- monoclinic W3MoS5Se3 in Pm, #6: rev-vdW-DF2 lattice constant a 5.566 Å, lattice constant b 3.219 Å, lattice constant c 12.75 Å
- orthorhombic InAlAsSb in Pmm2, #25: PBE lattice constant a 4.349 Å, lattice constant b 4.396 Å, lattice constant c 6.203 Å, density 4.739 g/cm³, mean distance to the nearest neighbour 2.617 Å, mean distance from In to its 4 nearest neighbours 2.754 Å
- hexagonal WMoS2Te2 in P-6m2, #187, antimony substitutional on tungsten, 1 in 4: rev-vdW-DF2 lattice constant a 3.431 Å, lattice constant c 13.06 Å, mean distance from the doped site to its 6 nearest neighbours 2.635 Å, change in volume per atom 3.858 %
- hexagonal TiSiC2 in P6_3mc, #186, phosphorus substitutional on carbon (next to 1 Si and 3 Ti), 1 in 16: PBEsol lattice constant a 3.233 Å, lattice constant c 10.56 Å, mean distance from the doped site to its 4 nearest neighbours 2.256 Å, change in volume per atom 3.370 %